rhombohedral scandium aluminum oxide Sc₃AlO₆ [R3̄, No. 148] by DD-r²SCANH => calculated width of the largest electronic gap close to E_F 7.442 eV, calculated HOMO-LUMO gap 7.442 eV
tetragonal Ca-Mg-Cu compound CaMgCu [P4/nmm, No. 129], (100) facet, 12.7 Å thick by SG4 (remark: doubtful: it includes the strain energy of another functional's geometry) => γ_surf 0.84 J m⁻²
orthorhombic TiMoSiGe [Pmm2, No. 25], Bi-on-Ge substitution (BiGe), 1/8 substitution by DFT-r2SCAN => unit cell dimension a 3.064 Å, length of lattice vector b 7.742 Å, c-axis lattice parameter 5.319 Å, doped-site bond distance d_avg, averaged over the 12 nearest neighbours 2.943 Å, atomic volume change ΔΩ/Ω_0 2.477 %
monoclinic MgSnPAs [Cc, No. 9], (010) facet, 12.7 Å thick by DFT-PBEsol => γ_surf 0.67 J m⁻²
monoclinic NbW₂S₃Te₃ [Cm, No. 8] by DFT-r2SCAN => density of electronic states g(E) within roughly 0.2 eV on either side of the Fermi level 0.370 states/eV per atom
hexagonal zinc metatitanate, Hf-on-Zn substitution (HfZn), 25% Hf doping by DFT-r2SCAN => unit cell dimension a 5.149 Å, c-axis lattice parameter 14.01 Å, doped-site bond distance d_avg, averaged over the 6 nearest neighbours 2.084 Å, atomic volume change ΔΩ/Ω_0 3.556 %
monoclinic copper germanium telluride (Cu₂GeTe₃) [Cc, No. 9], Pb-on-Ge substitution (PbGe), 1/6 substitution by PET-OMat-S (machine-learned potential) => ΔE_sub 0.01 eV
rhombohedral manganese platinum oxide MnPt₃O₈ [R3̄m, No. 166], two-dimensional crystal, thickness of 2 layers by DFT-r2SCAN (remark: not the ground state) => electron affinity (EA) 5.93 eV
monoclinic yttrium scandium nitride Y₃Sc₅N₈ [C2/m, No. 12], neutral Cu at an interstitial site (Cuᵢ), relative to the pure elements, supercell of 32 atoms by DFT (LDA) (remark: doubtful: it includes the strain energy of another functional's geometry) => ΔE_f 3.45 eV
lautite (CuAsS) by vdW-DF-cx => calculated bandgap 0.00 eV
trigonal cadmium mercury zinc selenide Cd₄HgZnSe₆ [P3m1, No. 156] by r²SCAN+D4+SOC => calculated width of the largest electronic gap close to E_F 0.489 eV, calculated HOMO-LUMO gap 0.489 eV
hexagonal ordered Hf₀.₅Zr₀.₅N [P6̄m2, No. 187], Na-on-Hf substitution (NaHf), 1/9 substitution by DFT-r2SCAN => unit cell dimension a 3.162 Å, c-axis lattice parameter 5.459 Å, doped-site bond distance d_avg, averaged over the 6 nearest neighbours 2.365 Å, atomic volume change ΔΩ/Ω_0 0.260 %
rhombohedral hafnium aluminum nitride Hf₆AlN [R3̄, No. 148], (112̄0) facet, 8.3 Å thick by PET-OMAD-S (machine-learned potential) => γ_surf 1.98 J m⁻²
2H-AuAlO₂ by DFT-PBEsol (remark: doubtful) => reciprocal of the direction-averaged inverse hole effective mass 1.199 m₀
gamma-cesium lead chloride, Al-on-Pb substitution (AlPb), 25% Al doping by DFT (LDA) => calculated width of the largest electronic gap close to E_F 1.328 eV, calculated HOMO-LUMO gap 0.000 eV
L12-ordered AgCu₃, (111) facet, 6.4 Å thick by r²SCAN+rVV10 (remark: doubtful: it includes the strain energy of another functional's geometry) => γ_surf 1.59 J m⁻²
monoclinic gallium aluminum phosphide GaAl₂P₃ [Pm, No. 6], Se-on-P substitution (SeP) (site 4 of 6), 1/12 substitution by DFT-PBEsol => ΔE_sub 0.54 eV
cubic perovskite RbUO3, K substituting for Rb, 1 in 8 by DFT-PBEsol => total magnetization of the cell 8 μB, maximum local spin moment 0.849 μB
hexagonal Zr-Nb-Sn compound Zr₃Nb₂Sn₃ [P6₃/mcm, No. 193], neutral Nb vacancy (VNb), relative to the pure elements, supercell of 32 atoms by MACE-MPA-0 (machine-learned potential) => ΔE_f 1.81 eV
TiO2-II [Pbcn], Rh substituting for Ti, 1 in 8 by DFT (LDA) (remark: doubtful: it includes the strain energy of another functional's geometry) => ΔE_sub 7.60 eV
orthorhombic In₃AlP₂As₂ [Amm2, No. 38] by TPSS => calculated width of the largest electronic gap close to E_F 0.677 eV, calculated HOMO-LUMO gap 0.677 eV
In2Po5 [C2/m], sheet, 1 layer by rVV10 => electron affinity (EA) 4.25 eV
rhombohedral scandium iodide (ScI₃) [R3̄, No. 148], two-dimensional crystal, thickness of 2 layers by vdW-DF2 => ionization energy 6.50 eV
orthorhombic barium strontium silicide BaSrSi₃ [Amm2, No. 38] by LAK => density of electronic states g(E) within roughly 0.4 eV on either side of the Fermi level 0.426 states/eV per atom